Calculated properties

| formula | case | functional | remark | result |
|---|---|---|---|---|
| amorphous InGaZnO4 | O atom (bonded to 1 In and 2 Ga; 3.61 Å from the defect) at interstitial H (charge -1; as a hydroxyl; nearest metals In at 2.5 Å, Ga at 2.6 Å, Ga at 2.7 Å, In at 2.8 Å and Ga at 2.9 Å) | HSE06 on r2SCAN geometries | such values missed their lab check; a learned potential made the glass; metals trap two of the electrons, and in HSE06 such forms are almost never as stable as charge +1 | electric quadrupole coupling constant C_Q of the O-17 nucleus 5.79 MHz |
| conversion of Si(OH)(CH3)(OSiH3)2 and H2O to CH4 and Si(OH)2(OSiH3)2 in an aqueous medium | in pure water, 1 M undissociated molecules, continuum solvation only | ωB97M-V/SMD//B3LYP-D4 | checked against only a few measurements | ΔG at 25 °C -96.2 kJ/mol; electronic energy of reaction -86.4 kJ/mol |
| clean (0001) surface of Ru | reaction N2H4 → NHNH2* + H* (dissociative adsorption), cell cross-section 1.01 nm² parallel to the surface | transition-state theory on RPBE//r2SCAN+rVV10 | r2SCAN+rVV10 missed its lab check on barriers | lg(k/s⁻¹), adsorbed state → TS, at 100 °C 3.9; lg(k/s⁻¹), adsorbed state → TS, at 200 °C 5.9; lg(k/s⁻¹), adsorbed state → TS, at 300 °C 7.2; lg(k/s⁻¹), adsorbed state → TS, at 400 °C 8.1 |
| AlMe2Cl adsorbed on fluorinated MgO(111), with 13.1 bridging F per nm² | molecular adsorbate, areal density 1.09 nm⁻² | ωB97M-V//r2SCAN+rVV10 | not checked against measurements; counts from the monomer, though the vapour can be largely dimers | adsorption energy (negative if bound) -0.49 eV |